| Crystal | Space group | Case | Theory | Remark | Minimum stable charge q_min [e] |
|---|---|---|---|---|---|
| rhombohedral Bi2Se3 | R-3m | vanadium (V, which isn't a vacancy) on Bi's site | r2SCAN+rVV10 with HSE06 band edges | this method missed its lab check | -1 |
| CuAu-ordered GaAlAs2 | P-4m2 | interstitial Si, an ordered alloy | r2SCAN with HSE06 band edges | a lower state may be missing; a charge may not be stable | -2 |
| tetragonal zirconium orthosilicate (ZrSiO4) | I4_1/amd | interstitial phosphorus atom | r2SCAN with HSE06 band edges | a lower state may be missing | -3 |
| cubic dysprosium(III) oxide (Dy2O3) | Ia-3 | chromium on the dysprosium site, site 8a, first coordination shell 6 × O, average site–O distance 2.28 Å | DD-RSH-CAM | this method missed its lab check | -1 |
| ordered Hf0.5Zr0.5O2 | Cmmm | cerium on the hafnium site | HSE | a further charge may be stable; not checked against measurements | -1 |
| zinc blende ZnSe | - | interstitial platinum atom | r2SCAN with HSE06 band edges | a lower state may be missing; a further charge may be stable | 0.00 |
| cubic ordered Ga0.75Al0.25P | P-43m | cobalt on the gallium site, chemically ordered alloy | r2SCAN with HSE06 band edges | a charge may not be stable; this method missed its lab check | -2 |
| orthorhombic ordered Mg0.5Zn0.5O | Pmc2_1 | platinum on the magnesium site, chemically ordered alloy | HSE | a charge may not be stable | -2 |
| BN | F-43m | interstitial Ag | r2SCAN with HSE06 band edges | a lower state may be missing; the guest may have taken a host atom's site; a further charge may be stable | -1 |
| Al8SbAs7 | F-43m | Re on Al's site, an ordered alloy, on the 16e site with 3 As + 1 Sb neighbours at a mean 2.49 Å | HSE | - | 0.00 |
| YAG (yttrium aluminum garnet) | - | cadmium on the yttrium site | DD-RSH-CAM | a further charge may be stable; this method missed its lab check | -1 |
| 2H-molybdenum ditelluride | - | gadolinium on the molybdenum site | DD-RSH-CAM | a charge may not be stable; this method missed its lab check | -3 |
| quartz-type germanium oxide | - | palladium on the germanium site | r2SCAN with HSE06 band edges | a charge may not be stable; a further charge may be stable | -4 |
| orthorhombic silicon carbodiimide nitride (Si2CN4) | Aea2 | aluminum on the carbon site | r2SCAN with HSE06 band edges | a further charge may be stable; the carriers may be the host's own; a charge may not be stable; this method missed its lab check | -3 |
| Ge4SeS3 | P-1 | Au on Ge's site, an ordered alloy, on the 2i site with 2 S + 1 Se neighbours at a mean 2.48 Å | DD-RSH-CAM | this method missed its lab check | -3 |
| hexagonal La2O3 | P-3m1 | Pt on La's site | r2SCAN with HSE06 band edges | a further charge may be stable | -3 |
| zinc blende gallium antimonide | - | iridium on the gallium site | HSE | - | -1 |
| Ta3N5 | Cmcm | Ir on Ta's site, on the 8f site with 6 N neighbours at a mean 2.09 Å | HSE | - | -2 |
| monoclinic YAl3N4 | Cm | cobalt on the aluminum site, ordered alloy, Wyckoff position 2a, coordinated by 4 N at an average distance of 1.96 Å | HSE | this method missed its lab check | -1 |
| rhombohedral barium titanium oxide | R3m | interstitial molybdenum atom | DD-RSH-CAM | a lower state may be missing; a charge may not be stable; this method missed its lab check | -1 |